[rev-vdW-DF2] solid Zr(C6H10NO)2(NEt2)2 (C6H10NO has SMILES CN=C(C)C=C(C)[O-]), molecular crystal, space group C2/c, 2 formula units per primitive cell (remark: this method missed its lab check on differences between like compounds; probably too high, as the crystal has no thermal expansion or disorder): entropy of sublimation at 298 K and 1 bar = 264 J/(mol K)
[rev-vdW-DF2] bulk solid Fe(C6H4NS)(C5H5), molecular solid crystallizing in Pnma with 4 formula units in the primitive cell (remark: this method missed its lab check on differences between like compounds; probably too high, as the crystal has no thermal expansion or disorder): entropy of sublimation at 298 K and 1 bar = 209 J/(mol K)
[rev-vdW-DF2] solid Os(C9H12)(acac)2 (C9H12 has SMILES C1=CC2CC=CC(C1)C2), molecular solid in P-1, primitive cell of 2 formula units, assumed to pack like the corresponding ruthenium compound (remark: this method missed its lab check on differences between like compounds; probably too high, as the crystal has no thermal expansion or disorder): entropy of sublimation at 298 K and 1 bar = 248 J/(mol K)